Ag₂ZnBr₄ (I4̄) by HISS+SOC → theoretical smallest direct gap 3.796 eV, hole mass (harmonic mean over directions) 0.835 m_e, shear modulus (Hill average) 5.24 GPa, Young's modulus (Hill average) 13.59 GPa, elastic constant C11 18.21 GPa, elastic constant C12 12.61 GPa